HSE06+D3 run on B₂TeSe in P3̄m1 finished: calculated band gap = 2.1 eV